| Compound | Space group | System | Theory | Remark | ⁶⁹Ga A-tensor eigenvalue of least magnitude [MHz] | Middle principal value of A(⁶⁹Ga) by magnitude [MHz] | Largest-magnitude principal value of the ⁶⁹Ga hyperfine tensor [MHz] |
|---|---|---|---|---|---|---|---|
| wurtzite GaN | P63mc | interstitial O, charge -1, spin 1/2, about Cs symmetry, nucleus: Ga with 4 N at 1.94 to 2.01 Å and 1 O at 2.11 Å, 1.94 Å from the atom with the most spin, mean of 2 alike | HSE06 | this charge is never the stable one; the isotropic part lacks core polarization | -53.1 | -58.6 | -62.0 |